At the r²SCAN level, Ta3W2V (P4/mmm) shows an average DOS within approximately ±0.2 eV of the Fermi level of 1.002 states/eV per atom.

According to r2SCAN+D3(BJ)-ATM, K$_{2}$MgSnS$_{4}$ (I$\bar{4}$2m) has a static relative permittivity of 7.5.

According to HSE, HfZr$_{2}$VN$_{4}$ (I4/mmm) (remark: not the ground state) has a magnetization M of 0.25 μ_B/atom.

According to PET-OMAD-S (machine-learned potential), RuPt2Cd (P4/mmm) has a bulk modulus B of 208 GPa.

At the LDA level, Sn$_{2}$Ge$_{3}$C (Cm) (remark: doubtful: it includes the strain energy of another functional's geometry) shows an E$_{form}$ of 0.36 eV per atom.

According to GGA-PBEsol, WCo$_{2}$Ni (P4/mmm) (on the lattice of TiCo2Ni) has a lowest q = 0 optical phonon frequency ν$_{opt}$ (minus sign if imaginary) of 131.5 1/cm.

At the r2SCANh level, TlInBi$_{2}$O$_{8}$ (C2/m) shows an average volume per atom of 15.7 A^3/atom.

According to LDA, Mg2HgZnTeSe3 (Pmm2) (remark: doubtful) has an average ε$_{∞}$ of 7.401 and a n$_{∞}$ (orientational average) of 2.720.